Simulation summary

intermetallic Cu4Zn3Al2 [P-3m1] was studied in PET-OMat-S (machine-learned potential), where its bulk modulus equals 113 GPa. YTa3N6 [P21/m] was studied in PBEsol, where its bulk modulus equals 259 GPa. intermetallic Zr6TiBi2 [P-62m] was studied in HSEsol, where its bulk modulus equals 107 GPa. intermetallic Ta3W2Mo2 [P-1] was studied in PET-MAD-S 1.6 (machine-learned potential), where its bulk modulus equals 183 GPa. Y3NbRu4 [P4/mmm] was studied in PET-OMat-S (machine-learned potential), where its bulk modulus equals 131 GPa. Within PBEsol, VMoRu [P4/nmm] is found to have a bulk modulus of 261 GPa. B2NP [Pmc21] was studied in PET-OMAD-S (machine-learned potential), where its bulk modulus equals 221 GPa. Within EAM (force field), intermetallic Cu2Pd8Pt [C2/m] is found to have a bulk modulus of 180 GPa. barium nickel platinum oxide (Ba2NiPtO6) [P3m1] was studied in MACE-MPA-0 (machine-learned potential) (remark: doubtful), where its bulk modulus equals 87 GPa. barium copper silicide (BaCuSi) [P4/nmm] was studied in PBEsol, where its bulk modulus equals 21 GPa. Within MACE-MPA-0 (machine-learned potential), intermetallic V2Mn3Al [P4/mmm] is found to have a bulk modulus of 204 GPa. Within PET-OMAD-S (machine-learned potential), rubidium lanthanum chloride (Rb3LaCl6) [C2/m] is found to have a bulk modulus of 15 GPa. Within PET-MAD-S 1.6 (machine-learned potential), intermetallic Mg2In5Bi [Pbam] is found to have a bulk modulus of 43 GPa. intermetallic Ba4Pb2Bi5 [P2/m] was studied in PBEsol, where its bulk modulus equals 34 GPa. intermetallic Co4Pt4Ni [I4/mmm] was studied in PBEsol, where its bulk modulus equals 252 GPa. sodium silver fluoride (NaAgF2) [C2/m] was studied in PBEsol, where its bulk modulus equals 39 GPa.